Si DB with three O nearest neighbours near the interface of SiO2/4H-SiC, polar faces, 4.6 Å into the amorphous SiO2 from interface 1, the Si face, (0001), of 4H-SiC against SiO2, total charge 0, reaction: Si• + H2O → Si-OH + H; r2SCAN+rVV10 + transition-state theory with a kT/h prefactor (remark: one path at one site in one model; a higher saddle may be missing; more than one step, with one saddle converged; not checked against measurements); log10(k_forward [s⁻¹]), ZPE included, at 125 °C: 5.7; log10(k_forward [s⁻¹]), ZPE included, at 400 °C: 8.8; common logarithm of the zero-point-corrected back-reaction rate in s⁻¹ at 125 °C: -4.1; common logarithm of the zero-point-corrected back-reaction rate in s⁻¹ at 400 °C: 3.1
an N dangling bond (backed by two Si) near the interface of Si3N4 on the polar faces of GaN, 5.2 Å into the amorphous Si3N4 from interface 1, the Ga face, (0001), of GaN against Si3N4, total charge 0, reaction: N• + H2 → N-H + H; HISS + transition-state theory with a kT/h prefactor (remark: one path at one site in one model; not checked against measurements); log10(k_forward [s⁻¹]), ZPE included, at 125 °C: 4.9; log10(k_forward [s⁻¹]), ZPE included, at 400 °C: 8.4; common logarithm of the zero-point-corrected back-reaction rate in s⁻¹ at 125 °C: 1.9; common logarithm of the zero-point-corrected back-reaction rate in s⁻¹ at 400 °C: 6.6